{"formula": "orthorhombic Cd2SnO4", "case": "substitutional Ge impurity at the Cd site (GeCd), 1 out of 8", "xc": "PET-OMat-S (machine-learned potential)", "energy of substitution [eV]": 0.59}
{"formula": "C14 TaCo2", "sg": "P6_3/mmc, no. 194", "case": "substitutional As impurity at the Co site (AsCo) (site 2 of 2), 1 out of 24", "xc": "hybrid DFT (HSE06)", "remark": "doubtful: it includes the strain energy of another functional's geometry", "energy of substitution [eV]": -1.65}
{"formula": "Y5AuSe4", "sg": "I4/m, no. 87", "case": "substitutional La impurity at the Y site (LaY) (next to 2 Au and 4 Se), 1 out of 20", "xc": "vdW-DF2", "energy of substitution [eV]": -0.16}
{"formula": "Ca3AlO", "sg": "Pm-3m, no. 221", "case": "substitutional Na impurity at the Ca site (NaCa), 1 out of 24", "xc": "r²SCAN+SOC", "remark": "doubtful", "energy of substitution [eV]": 1.21}